- CrMo$_4$Ta$_3$(110) slab (P4/mmm, tetragonal), t$_{film}$ = 8.9 Å: DFT-HSE06 (remark: doubtful: it includes the strain energy of another functional's geometry) γ$_{surf}$ 2.98 J m⁻²
- K2PbSSe (P21/m), (010) surface, 4.3 Å film: DFT-HSE06 CBM depth below vacuum 1.49 eV
- Cu3NiTeSe3 (R3m): MACE-MPA-0 (machine-learned potential) enthalpy of formation -0.14 eV/atom
- GdCrO4, (110) film, about 10 Å thick: DFT-r2SCAN net spin moment 1.33 μB per atom
- In2Ga3Al3P8 (Pm), Zn substituting for In (site 1 of 2), 1 in 4: SevenNet-l3i5 (machine-learned potential) substitutional energy -0.04 eV
- Al$_6$Cu (R$\bar{3}$, rhombohedral): DFT (LDA) theoretical band gap 0.00 eV
- Ca2PdAu, (010) film, about 9 Å thick (on the ordered crystal's own axes), with Zn for the outermost Au: DFT-r2SCAN density of states within about 0.2 eV of the Fermi energy 0.461 states/eV per atom
- Ba$_3$Fe$_2$O$_9$Zn (P$\bar{3}$m1, trigonal), substitutional Sr impurity at the Ba site (SrBa) (site 1 of 2), on 1 of 6 sublattice sites: DFT-HSE06 total magnetization of the cell 12.27 Bohr magnetons, largest local spin magnetic moment μ$_{spin}$ 3.116 Bohr magnetons
- Heusler MgPd$_2$Sb(110) slab, t$_{film}$ = 11.4 Å: HSE03+SOC theoretical band gap 0.00 eV
- AlSiSrZn$_2$ (I4mm, tetragonal): PET-MAD-S 1.6 (machine-learned potential) polycrystalline shear modulus in the Voigt-Reuss-Hill approximation 42.23 GPa, aggregate Young's modulus Y (VRH) 103.3 GPa, C11 113.0 GPa, C12 23.06 GPa, C13 43.59 GPa, C33 117.5 GPa
- IrTa$_4$W$_3$ (Pmmm, orthorhombic), substitutional Zr impurity at the Ta site (ZrTa) (next to 2 Ir and 6 W), on 1 of 16 sublattice sites: DFT-r2SCAN density of states within about 0.4 eV of the Fermi energy 0.510 states/eV per atom
- ordered Hf$_{0.125}$Zr$_{0.875}$N (P$\bar{6}$m2, hexagonal), substitutional O impurity at the N site (ON) (site 1 of 4), with 12.5% oxygen: r2SCAN+SOC density of states within about 0.4 eV of the Fermi energy 0.284 states/eV per atom